Computed values

With transition-state theory on HSE06-D3(BJ)//r²SCAN+rVV10, we obtain for the reaction O-SiH2(NEt2)* + N2O → O-SiH(NEt2)(OH)* + N2 (oxidant's insertion; following O-H* + SiH2(NEt2)2 → O-SiH2(NEt2)* + HNEt2; the grafted Si is bonded to one O of the surface) on hydroxylated (101) surface of α-cristobalite SiO2, 4.9 OH nm⁻², all single silanols (surface supercell of 1.63 nm²) (remark: not checked against measurements) a log10 of the rate of crossing the barrier in s⁻¹ (from the gas at 1 Torr, per free site, 100 °C) of -24.0, a log10 of the rate of crossing the barrier in s⁻¹ (from the gas at 1 Torr, per free site, 200 °C) of -18.4, a log10 of the rate of crossing the barrier in s⁻¹ (from the gas at 1 Torr, per free site, 300 °C) of -14.6, a log10 of the rate of crossing the barrier in s⁻¹ (from the gas at 1 Torr, per free site, 400 °C) of -12.0, a log10 of the rate constant of crossing the barrier in s⁻¹ (from the adsorbed state, 100 °C) of -17.2 and a log10 of the rate constant of crossing the barrier in s⁻¹ (from the adsorbed state, 200 °C) of -11.0. With transition-state theory on r²SCAN+rVV10, we obtain for the etch step (*Si)2(*SiCl)SiCl + H2O(g) → (*Si)2(*SiCl)Si(OH) + HCl(g) (H2O replacing Cl) on Si(100)-(2×1), with one Cl on each dimer atom (1.18 nm² cell) (remark: this method missed its lab check on barriers) a log10 of the rate of crossing the barrier in s⁻¹ (from the gas at 1 Torr, per free site, 25 °C) of -6.3, a log10 of the rate of crossing the barrier in s⁻¹ (from the gas at 1 Torr, per free site, 250 °C) of -2.9, a log10 of the rate of crossing the barrier in s⁻¹ (from the gas at 1 Torr, per free site, 600 °C) of -0.9, a log10 of the rate constant of crossing the barrier in s⁻¹ (from the adsorbed state, 25 °C) of -1.8, a log10 of the rate constant of crossing the barrier in s⁻¹ (from the adsorbed state, 250 °C) of 4.0 and a log10 of the rate constant of crossing the barrier in s⁻¹ (from the adsorbed state, 600 °C) of 7.1.